| crystal | space group | case | theory | remark | result |
|---|---|---|---|---|---|
| wurtzite ZnO | P63mc | vacancy of Zn, net spin 3 μB at charge +1 and 2 μB at charge 0 | HSE06 hybrid DFT | such values missed their lab check | 0 K emission peak width (FWHM) for capture of a CBM electron by the +1 charge state 0.31 eV |
| (110) face of tantalum with one hafnium atom incorporated substitutionally in its first atomic layer | - | - | RPBE on rescaled rev-vdW-DF2 geometries | the same calculation in rev-vdW-DF2 missed its lab check on pure metals | substitutional formation energy E<sub>form</sub> (Hf supplied by solid hafnium, Ta removed to solid tantalum) -0.22 eV; ΔE<sub>seg</sub> (this site minus the equivalent site at 4.6 Å depth) -0.62 eV |
| amorphous InGaZnO<sub>4</sub> quenched at 3 K/ps | - | Ga atom (bonded to 4 O; 3.21 Å from the defect) at interstitial H (charge -1; as H on metal; nearest metals Ga at 1.7 Å, Zn at 1.9 Å, Ga at 2.4 Å, Ga at 2.6 Å and Ga at 3.2 Å) | HSE06 on r2SCAN geometries | such values missed their lab check; a learned potential made the glass; usually not the lowest form at this charge | gallium-71 quadrupolar coupling C_Q 18.8 MHz |
| adsorbed CH<sub>2</sub>NH on Al/Ir-terminated IrAl(110) | - | - | detailed balance with unit sticking on optB88-vdW//rev-vdW-DF2 | the same calculation in rev-vdW-DF2 missed its lab check on binding energies | log10 of the rate constant for desorption in s⁻¹ at 200 °C 1.9; log10 of the rate constant for desorption in s⁻¹ at 300 °C 4.7; log10 of the rate constant for desorption in s⁻¹ at 400 °C 6.7 |
| reaction Ru(C6H6)(tmm)(g) → Ru(s) + 7 C(s) + 3 CH4(g) | - | tmm: trimethylenemethane | optB88-vdW//rev-vdW-DF2 | this method missed its lab check, putting depositions too far uphill | ΔE<sub>elec</sub> of reaction -5.46 eV; ΔG at 200 °C with each gas at 1 bar -6.66 eV; ΔG at 300 °C with each gas at 1 bar -6.89 eV; ΔG at 400 °C with each gas at 1 bar -7.10 eV |
| oxygen interstitial defect in a-In-Zn-O, In/Zn = 1/1 | - | at a site where it rests at charge 0 as a peroxide ion, with O bonded to Zn at 1.98 Å, Zn at 2.10 Å, In at 2.62 Å, and O bonded to Zn at 2.03 Å, In at 2.11 Å, Fermi level at the conduction band minimum, against ½O2 | HSE06 (relaxed in HSE06) | a learned potential made the glass; not checked against measurements, and a related check on crystals missed; one site in one model | defect formation energy, q = -1 0.80 eV; defect formation energy, q = -2 -0.10 eV |
| insertion reaction MoO<sub>2</sub>Cl<sub>2</sub> + SiF<sub>2</sub> → MoO<sub>2</sub>(SiClF<sub>2</sub>)Cl in the gas phase | - | - | transition-state theory with Eckart tunneling on ωB97M-V//ωB97X-D3(BJ) | this method missed its lab check on rates; a lower saddle may exist; may be far slower at low pressure | log10 of the bimolecular rate constant in cm³/(molecule·s) at 100 °C (high-pressure limit) -15.8; log10 of the bimolecular rate constant in cm³/(molecule·s) at 200 °C (high-pressure limit) -15.6; log10 of the bimolecular rate constant in cm³/(molecule·s) at 300 °C (high-pressure limit) -15.4; log10 of the bimolecular rate constant in cm³/(molecule·s) at 400 °C (high-pressure limit) -15.2 |
| the aqueous cleavage of the Si-N bond of Si(NH2)(OH)2-NHSiH3 (a cluster model of silicon nitride) by HF with H3O⁺ | - | 3 further explicit waters, etchant at 1 mol/L, its parts already together, associative path | PBE0-D3(BJ)/SMD//B3LYP-D4 | this method missed its lab check; probably overstates the barrier, as another protonated group would leave first; rough, as its top isn't a saddle; ωB97M-V's Si-N barriers are far below those from measured etch rates | Gibbs free energy of activation ΔG‡ at 25 °C for the greatest climb from the reactants or any previously reached minimum 19.7 kJ mol⁻¹; log10 k (Eyring, per bond, k in s⁻¹, 25 °C, 1 M preassociated etchant) 9.3 |
| In-Ga-Zn oxide (amorphous, 10:1:1 metal atomic ratio) | - | Ga atom (bonded to 4 O; 3.25 Å from the defect) at interstitial H (charge +1; as a hydroxyl; nearest metals In at 2.5 Å, In at 2.6 Å, Zn at 2.8 Å, In at 3.1 Å and Ga at 3.3 Å) | LAK on r2SCAN geometries | such values missed their lab check; a learned potential made the glass | gallium-71 quadrupolar coupling C_Q 14.9 MHz |
| gas-phase reaction TiCp2Cl2 + NH3 → TiCp2Cl(NH2) + HCl | - | - | r2SCAN-D4//PBE0-D3(BJ) | not checked against measurements | ΔH<sub>rxn</sub> at 298 K 82.6 kJ mol⁻¹ |
| gaseous BiCl2(NEt2) | - | - | PBE0-D3(BJ) | - | total dipole moment 3.88 D; HOMO energy, E<sub>HOMO</sub> -6.68 eV; calculated HOMO-LUMO energy gap 5.01 eV; zero point energy 369.3 kJ mol⁻¹; absolute entropy at 298 K (standard state) 467 J/(mol K); harmonic vibrational frequency of the most intense IR band 299 cm-1 |
| aqueous cleavage of the Si-H bond of Si(SiH3)(PH2)(OH)-H (a cluster model of silicon with phosphorus) by HF2⁻ | - | 1 M etchant, 3 more waters treated explicitly, associative channel | ωB97M-V/SMD//B3LYP-D4 | this method missed its lab check | Gibbs free energy of activation ΔG‡ at 25 °C for the greatest climb from the reactants or any previously reached minimum 57.1 kJ mol⁻¹; log10 of the per-bond transition state theory rate in s⁻¹ at 25 °C in 1 M etchant 2.8; log_10 of the per-bond second-order Eyring rate constant (M⁻¹ s⁻¹) at 25 °C in the dilute limit 2.8 |